Computed values

When Pd8AuP2 in C2/m, #12 is calculated with r2SCAN meta-GGA, the average volume per atom is 15.2 A^3/atom.
When PbGa2I2Br2 in C2/m is calculated with r2SCAN+rVV10, the Br quadrupolar coupling constant C_Q (absolute value) is 67.5 MHz and the highest NQR transition frequency for Br is 33.8 MHz.
When C24H20I8N2 in P-1, #2 is calculated with r2SCAN+rVV10, the enthalpy of formation is -0.01 eV per atom.
Measurements on Sr2FeWO6 (double perovskite, P21/c) find a Néel temperature of 39 K. We ran r2SCAN+U on strontium iron tungstate in P-1, #2 and found that its antiferromagnetic ordering temperature is 35 K, its mean-field critical temperature is 48 K, its Weiss temperature θ_W is -35 K, its energy width of the spin-wave spectrum is 9.1 meV, its maximum magnon velocity is 5.3 km s⁻¹ and its velocity of the slowest spin waves is 1.5 km s⁻¹.
We ran r2SCAN meta-GGA on Pt12Zn3Ga in P4/mmm, #123 and found that its density of states at the Fermi level is 0.80 per eV per atom.
We ran r2SCAN meta-GGA on YZr2Cu9 in R-3m, #166 and found that its Y 4d orbital occupancy per atom is 2.2, its normalized first moment of the occupied Y 4d projected density of states about E_F is -2.70 eV, its Zr 4d orbital occupancy per atom is 3.3, its normalized first moment of the occupied Zr 4d projected density of states about E_F is -1.94 eV, its Cu 3d orbital occupancy per atom is 9.7 and its normalized first moment of the occupied Cu 3d projected density of states about E_F is -3.23 eV.
We ran r2SCAN meta-GGA on La2RuAgGa in P21/m, #11 and found that its average volume per atom is 24.7 A^3/atom.
When ScMgGa4 in Immm, #71 is calculated with r2SCAN meta-GGA, the enthalpy of formation is -0.37 eV per atom.
When LaAgGa in Pmma, #51 is calculated with r2SCAN meta-GGA, the small-sphere absorption in water over the 400–700 nm range is 20 μm²/μm³ and the small-sphere absorption in water over the 700–1350 nm range is 7.4 μm²/μm³.
When PdCuAu14 in P4/mmm is calculated with r2SCAN meta-GGA, the density of states at the Fermi level is 0.28 per eV per atom.
We ran r2SCAN meta-GGA on TiMnRuIr in F-43m, #216 and found that its ε_2 at 3 eV excluding the intraband (Drude) term is 29 and its ε_2 at 5 eV excluding the intraband (Drude) term is 11.
When LaMg2Ga6 in P6/mmm is calculated with r2SCAN meta-GGA, the first-neighbor distance r(Ga–Ga) is 2.37 Å, the Mg–Ga nearest-neighbor distance is 3.20 Å and the La–Ga nearest-neighbor distance is 3.23 Å.
When LaRuIn4 in Cmcm is calculated with r2SCAN meta-GGA, the L* (CIELAB colour) is 81, the color coordinate a* is -2, the CIELAB b* (+ yellow, − blue) is 4 and the C* value in CIELAB color space is 4.
We ran r2SCAN meta-GGA on Mg2RhAg in P4/mmm and found that its ħω_p (intraband, unscreened) is 6.07 eV, its smallest eigenvalue of the unscreened plasma frequency tensor is 3.74 eV, its lowest-energy plasmon is 10.59 eV, its Q_LSP (−ε′/ε″) at 633 nm is 0.50, its α_s (opaque sample) is 33 % and its daylight transmittance of a 10 nm film is 34 %.
We ran r2SCAN meta-GGA on ZnMoN2 in P63/mmc, #194 and found that its Mo quadrupolar coupling constant C_Q (absolute value) is 1.74 MHz, its highest NQR transition frequency for Mo is 0.522 MHz, its EFG V_zz (N) is -1.18 ×10²¹ V/m², its EFG asymmetry (N) is 0.00, its N quadrupolar coupling constant C_Q (absolute value) is 0.581 MHz and its highest NQR transition frequency for N is 0.436 MHz.
When PbPdUO6 in P-31c, #163 is calculated with r2SCAN meta-GGA, the U 6d orbital occupancy per atom is 1.7, the normalized first moment of the occupied U 6d projected density of states about the VBM is -4.05 eV, the U 5f orbital occupancy per atom is 2.5, the normalized first moment of the occupied U 5f projected density of states about the VBM is -2.31 eV, the O 2p orbital occupancy per atom is 4.6 and the normalized first moment of the occupied O 2p projected density of states about the VBM is -2.94 eV.